Calculated properties

Compound  Space group  Case  Functional  ¹³C Fermi contact term a [MHz]  ¹³C anisotropic hyperfine parameter b (A∥ = a + 2b) [MHz]  Spin density integrated over the atom's Voronoi cell [electrons]
C  Fd-3m  Ge on C's site next to S on C's site, charge -1, spin 1/2, about Cs symmetry, nucleus: C with 4 C at 1.53 to 1.55 Å, 2.36 Å from the atom with the most spin, mean of 2 alike  DD-PBE0 on HSE06 geometries  25.5  1.18  0.018